Computed values

Crystal  Space group  System  measured  Theory  Remark  Result
tetragonal Ge3N4  I4_1/amd  Mn-on-Ge substitution (6-fold site), substituted fraction x = 1/12  -  DFT-r2SCAN  -  calculated largest spacing between adjacent energy levels near the Fermi level 1.727 eV; calculated ε(lowest unoccupied) − ε(highest occupied) 1.727 eV
tetragonal BaTa2O6  P4/mmm  neutral vacancy on the O sublattice (2-fold site), cell size N_atoms = 36  undoped BaTa2O6 (orthorhombic): band gap = 4.1 eV  B3PW91  doubtful: the moment doesn't fit the electron count, so bands are partly filled on this k-mesh  calculated largest spacing between adjacent energy levels near the Fermi level 2.718 eV; calculated ε(lowest unoccupied) − ε(highest occupied) 0.000 eV; cell spin magnetic moment 1 Bohr magnetons; maximum spin magnetic moment on a single atom 0.150 Bohr magnetons
tetragonal Rb5AgO2Te  P4/mmm  neutral antisite Te on the Ag sublattice, cell size N_atoms = 36  -  DFT-HSE06  -  calculated largest spacing between adjacent energy levels near the Fermi level 1.192 eV; calculated ε(lowest unoccupied) − ε(highest occupied) 1.101 eV; cell spin magnetic moment 1 Bohr magnetons; maximum spin magnetic moment on a single atom 0.273 Bohr magnetons
RaO  Fm-3m  -  -  DFT-HSE06  -  calculated largest spacing between adjacent energy levels near the Fermi level 3.158 eV; calculated ε(lowest unoccupied) − ε(highest occupied) 3.158 eV
monoclinic InAl7P2As6  Pm  Cd-on-Al substitution (site 6 of 7), substituted fraction x = 1/14  -  DFT-HSE06  doubtful: a missing or small moment may come from starting with too little spin, or none  calculated largest spacing between adjacent energy levels near the Fermi level 1.718 eV; cell spin magnetic moment 0.000 Bohr magnetons; maximum spin magnetic moment on a single atom 0.000 Bohr magnetons
triclinic Rb3RhF6  P-1  -  -  DFT-HSE06  -  calculated largest spacing between adjacent energy levels near the Fermi level 4.738 eV; calculated ε(lowest unoccupied) − ε(highest occupied) 4.738 eV
monoclinic SnGeSi2O8  P2  Bi-on-Sn substitution, substituted fraction x = 1/4  -  DFT-r2SCAN  -  calculated largest spacing between adjacent energy levels near the Fermi level 1.876 eV; calculated ε(lowest unoccupied) − ε(highest occupied) 0.385 eV
monoclinic SrPb2Ti3O9  Pm  neutral vacancy on the O sublattice (site 6 of 9), cell size N_atoms = 30  -  r2SCAN50  doubtful  calculated largest spacing between adjacent energy levels near the Fermi level 3.579 eV